Q: What does r2SCAN meta-GGA give for Al$_5$CuNi (R3m, no. 160)?
A: The mean density of states in a window of roughly ±0.2 eV centred on E$_F$ is 0.341 states/eV per atom.